Calculations on Sb on La's site in hexagonal La2O3 (P-3m1) (charge -1, spin 1/2, about Cs symmetry, nucleus: La with 7 O at 2.36 to 2.79 Å, 3.48 Å from the atom with the most spin, mean of 2 alike) with HSE06 hybrid DFT (remark: this charge is never the stable one; the isotropic part lacks core polarization) yield a ¹³⁹La isotropic hyperfine coupling constant of 5.79 MHz and a ¹³⁹La dipolar hyperfine term A_dip (A∥ = A_iso + 2A_dip) of 4.14 MHz.